| Formula | Symmetry | Case | Theory | Remark | Transition level above valence band (0/-1) [eV] | Transition level below conduction band (0/-1) [eV] |
|---|---|---|---|---|---|---|
| monoclinic HfO2 | P21/c | N on O's site, on the O site with 4 Hf neighbours at a mean 2.20 Å, net spin 1 μB at charge 0 and 0 μB at charge -1, in a metastable form at charge 0 | HISS | one charge is never the lowest (negative U); this method missed its lab check | 2.09 | 4.48 |